DFT results

gallium monoarsenide, As vacancy defect next to a Be dopant on a Ga site, charge -1, spin 1/2, about Cs symmetry, nucleus: As with 4 Ga at 2.45 to 2.49 Å, 2.49 Å from the atom with the most spin
functional: r²SCAN on HSE06 geometries
remark: this charge is never the stable one; the isotropic part lacks core polarization; in a test radical the isotropic part was over 25% off the all-electron value
Fermi contact hyperfine constant of ⁷⁵As: 127 MHz
⁷⁵As anisotropic hyperfine constant b (A∥ = a + 2b): 16.2 MHz